DFT results

According to B3LYP, ordered ZnS$_{0.5}$Se$_{0.5}$ (space group No. 156) has a calculated smallest valence-to-conduction band gap at the same k-point of 3.046 eV. According to mBJ, Al$_{2}$TaNbO$_{8}$ (space group No. 8) has a calculated smallest valence-to-conduction band gap at the same k-point of 4.540 eV. At the B3LYP level, zinc-blende CdSe (space group No. 216) (uniaxially strained by -3% along [001]) shows a calculated smallest valence-to-conduction band gap at the same k-point of 1.483 eV. In experiments on unstrained CdSe (zincblende, F-43m), the band gap is 1.7 eV (300 K). According to PBE0@PBE, InGaAl2O6 (space group #146) (+1.2% (0001) biaxial strain) has a calculated smallest valence-to-conduction band gap at the same k-point of 5.263 eV. According to LDA, Cu$_{4}$InGa$_{3}$O$_{8}$ (space group No. 12) has a calculated smallest valence-to-conduction band gap at the same k-point of 0.974 eV. According to GW (G₀W₀@PBE), 2H-SnS$_{2}$ (space group No. 164) (uniaxially strained by +2% along [1-100]) has a calculated smallest valence-to-conduction band gap at the same k-point of 2.348 eV. When unstrained SnS2 (CdI2 type, P-3m1) is measured, the smallest direct gap is 2.88 eV (single crystal, forbidden direct transitions, optical absorption). At the r2SCAN level, PbSiC$_{2}$ (space group No. 156) shows a calculated smallest valence-to-conduction band gap at the same k-point of 0.797 eV. At the r2SCAN level, W4S5Se3 (space group Pm) (+1% biaxial strain in the (001) plane, other dimensions held) shows a calculated smallest valence-to-conduction band gap at the same k-point of 1.176 eV.